DFT results

1. Sr8O7 (#67): r2SCAN+rVV10 volumetric mass density 4.82 g cm⁻³, formation energy with respect to competing phases 58 meV atom⁻¹, cohesive energy 5.15 eV/atom, DOS at the Fermi level 0.05 per eV per atom
2. Tm3Ni6Cu2 (#229): r2SCAN meta-GGA volumetric mass density 10.10 g cm⁻³, formation energy with respect to competing phases 21 meV atom⁻¹, DOS at the Fermi level 0.31 per eV per atom
3. TiTaAuN (#164): DFT (PBEsol) volumetric mass density 13.35 g cm⁻³, formation energy with respect to competing phases 59 meV atom⁻¹, DOS at the Fermi level 0.73 per eV per atom
4. Ta48Ge15Se (#1): r2SCAN meta-GGA volumetric mass density 14.83 g cm⁻³, formation energy with respect to competing phases 11 meV atom⁻¹, cohesive energy 7.24 eV/atom, DOS at the Fermi level 0.48 per eV per atom
5. Bi2Mg8Te5 (#119): r2SCAN+rVV10 volumetric mass density 4.27 g cm⁻³, formation energy with respect to competing phases 11 meV atom⁻¹, cohesive energy 2.91 eV/atom
6. Hf3Au2N2 (R-3m): r2SCAN meta-GGA volumetric mass density 15.08 g cm⁻³, formation energy with respect to competing phases 130 meV atom⁻¹, cohesive energy 6.29 eV/atom, DOS at the Fermi level 0.40 per eV per atom
7. Y3HfZn10 (#71): r2SCAN meta-GGA volumetric mass density 7.15 g cm⁻³, formation energy with respect to competing phases 40 meV atom⁻¹, cohesive energy 2.74 eV/atom, DOS at the Fermi level 0.59 per eV per atom
8. RbNa2CaPd6B2 (#191): r2SCAN meta-GGA volumetric mass density 6.27 g cm⁻³, formation energy with respect to competing phases 50 meV atom⁻¹, cohesive energy 3.86 eV/atom, DOS at the Fermi level 0.19 per eV per atom
9. scandium monosilicide (#63): r2SCAN meta-GGA volumetric mass density 3.35 g cm⁻³, formation energy with respect to competing phases 36 meV atom⁻¹, cohesive energy 5.18 eV/atom, DOS at the Fermi level 0.49 per eV per atom; vs lab value: ScSi (CrB type, Cmcm): density = 3.36 g/cm³
10. copper(II) selenide (#216): r2SCAN meta-GGA volumetric mass density 5.89 g cm⁻³, formation energy with respect to competing phases 15 meV atom⁻¹, cohesive energy 3.40 eV/atom, DOS at the Fermi level 0.81 per eV per atom; vs lab value: CuSe (P63/mmc): cohesive energy = 603 kJ/mol (heats of formation); CuSe (klockmannite, P63/mmc): density = 6.122 g/cm³ (298 K, X-ray density)
11. CsBi6Hf15N12 (#162): DFT (PBEsol) volumetric mass density 11.79 g cm⁻³, formation energy with respect to competing phases 43 meV atom⁻¹, DOS at the Fermi level 0.31 per eV per atom
12. TiRe2C2 (#166): r2SCAN meta-GGA volumetric mass density 13.33 g cm⁻³, formation energy with respect to competing phases 160 meV atom⁻¹, cohesive energy 7.22 eV/atom, DOS at the Fermi level 0.37 per eV per atom
13. Mg6AsPN2 (#31): r2SCAN+rVV10 volumetric mass density 3.19 g cm⁻³, formation energy with respect to competing phases 2 meV atom⁻¹, cohesive energy 3.63 eV/atom
14. Al5Zr16N12 (#51): r2SCAN meta-GGA volumetric mass density 6.35 g cm⁻³, cohesive energy 6.59 eV/atom, DOS at the Fermi level 0.343 per eV per atom
15. CsNbSe2 (#194): r2SCAN+rVV10 volumetric mass density 6.34 g cm⁻³, formation energy with respect to competing phases 119 meV atom⁻¹, cohesive energy 4.36 eV/atom
16. NaLiV2Mo2O12 (#12): r2SCAN+rVV10 volumetric mass density 3.90 g cm⁻³, formation energy with respect to competing phases 79 meV atom⁻¹, cohesive energy 5.54 eV/atom, DOS at the Fermi level 0.25 per eV per atom
17. HgGaS2Cl (#82): r2SCAN+rVV10 volumetric mass density 4.99 g cm⁻³, formation energy with respect to competing phases 43 meV atom⁻¹, cohesive energy 2.94 eV/atom
18. Ba2Ca2Cu2Ga2O6SeS (#51): r2SCAN meta-GGA volumetric mass density 5.75 g cm⁻³, formation energy with respect to competing phases 78 meV atom⁻¹, cohesive energy 4.93 eV/atom
19. Sc10C3O8 (#2): r2SCAN meta-GGA volumetric mass density 4.09 g cm⁻³, formation energy with respect to competing phases 18 meV atom⁻¹, cohesive energy 6.86 eV/atom, DOS at the Fermi level 0.18 per eV per atom
20. W5B2C3 (P-6m2): r2SCAN meta-GGA volumetric mass density 15.02 g cm⁻³, formation energy with respect to competing phases 218 meV atom⁻¹, cohesive energy 7.55 eV/atom, DOS at the Fermi level 0.35 per eV per atom
21. Ir2BeSi (Fm-3m): BEEF-vdW volumetric mass density 14.47 g cm⁻³, DOS at the Fermi level 0.30 per eV per atom
22. NiRh3O8 (Pmmm): r2SCAN meta-GGA volumetric mass density 6.83 g cm⁻³, cohesive energy 4.54 eV/atom, DOS at the Fermi level 0.339 per eV per atom
23. NiAlCrO4 (#74): r2SCAN+U volumetric mass density 4.86 g cm⁻³
24. MgRe2N4 (P-3m1): r2SCAN meta-GGA volumetric mass density 10.29 g cm⁻³, formation energy with respect to competing phases 276 meV atom⁻¹, cohesive energy 5.40 eV/atom, DOS at the Fermi level 0.09 per eV per atom